First-principles data

arsenic trisulfide (As₂S₃) (space group P2₁/c, no. 14), start: r²SCAN, carriers: holes by G0W0@r2SCAN, with spin-orbit coupling where it matters, averaged at 300 K, over all directions -> mean hole mass by G0W0 0.85 mₑ
ordered ZnSiSb₀.₅As₁.₅ (space group C2, no. 5), start: r²SCAN, carriers: holes by G0W0@r2SCAN, with spin-orbit coupling where it matters, averaged at 300 K, over all directions -> mean hole mass by G0W0 0.35 mₑ